Simulation summary

Formula; Space group; Method; Rigidity modulus [GPa]; Young's modulus [GPa]; Poisson ratio; Crystal density [g/cc]; B [GPa]; Elastic anisotropy index Aᵁ
ZnMn₆GeN₂; P4/mmm, tetragonal; r²SCAN; 64.5; 162; 0.25; 6.54; 109; 0.18
LiNaSe; Pnma, orthorhombic; r²SCAN; 23.4; 56.9; 0.22; 3.09; 33.2; 0.17
Ba2CrTaO6; Fm-3m; r2SCAN+U; 113; 278; 0.23; 7.65; 173; 0.01
La2MgZn4Ga3; P-4m2; r²SCAN; 49.3; 121; 0.22; 6.37; 72.5; 0.22